We ran r2SCAN on a La substitutional (La_Mo) in Mo in #229 and found that its Bader charge of La is 0.43 e, its magnetic moment of La is 0 μB, its relaxation volume is 8.8 Å³ and its shortest La-Mo distance is 2.79 Å. When La migration by the vacancy mechanism in Nb4N3 in I4/mmm (on Nb's site, paired with a vacancy of Nb) is calculated with r2SCAN, the Bader charge of La (in the lowest state) is 1.47 e, the magnetic moment of La (in the lowest state) is 0 μB, the relaxation volume (in the lowest state) is 9.2 Å³, the shortest La-N distance (in the lowest state) is 2.33 Å and the shortest La-Nb distance (in the lowest state) is 3.00 Å. When a Cu dopant on a La site (Cu_La) in hexagonal La₂O₃ (charge state -2) is calculated with r2SCAN, the Bader charge of La (mean over 2 atoms 3.6 Å from the defect's centre) is 2.06 e, the Bader charge of La (one atom 3.8 Å from the defect's centre) is 2.10 e, the Bader charge of O (one atom 3.9 Å from the defect's centre) is -1.37 e, the Bader charge of O (one atom 4.1 Å from the defect's centre) is -1.37 e, the Bader charge of O (one atom 4.2 Å from the defect's centre) is -1.37 e and the Bader charge of La (one atom 5.2 Å from the defect's centre) is 2.08 e. We ran r2SCAN on La_i in amorphous W₆₄B₂₀N₁₆ (largest-void insertion with ionic relaxation, mean of the per-site values) (remark: a learned potential made the glass) and found that its Bader charge of La (at the easiest hop's saddle) is 1.40 e, its Bader volume of La (at the easiest hop's saddle) is 17.9 Å³, its magnetic moment of La (at the easiest hop's saddle) is 0 μB and its distance from La to its nearest atom (at the easiest hop's saddle) is 2.41 Å.